formula  symmetry  case  functional  remark  result
21R-SiC  R3m  -3% uniaxial strain along [1-100], other dimensions held  PBEsol  -  mean distance to the closest neighbouring atom 1.855 angstrom; shortest bond length from Si to its first coordination sphere 1.854 angstrom; maximum first-shell Si–neighbour separation r$_{max}$ 1.885 angstrom
Ag2Sn  R-3m  -  PBEsol  -  basal-plane ρλ 8.930 10⁻¹⁶ Ω m²; (ρλ)_c 12.28 10⁻¹⁶ Ω m²
W$_{4}$Mo$_{3}$N$_{7}$  No. 187  P$\bar{6}$m2 ordering, 7% unlike pairs  revTPSS  -  DOS within ~0.4 eV of E$_{F}$ 0.545 states/eV per atom
WTe$_{2}$  -  two-dimensional structure  PBE  -  ionization potential (IP) 4.7 eV
Mo$_{3}$CrN$_{4}$  No. 164  -  PBE  -  DOS within ~0.4 eV of E$_{F}$ 0.576 states/eV per atom
SiGe$_{7}$  No. 156  [0001] axis strained uniaxially by -3%  PBEsol  -  lowest optical-branch frequency at the BZ center (negative for an imaginary mode) 45.73 cm-1
MgO  No. 194  -  PBEsol  doubtful  c 7.691 angstrom
Ag2CuSn  Pmm2  -  SevenNet-0 (machine-learned potential)  -  formation enthalpy 0.0 eV/atom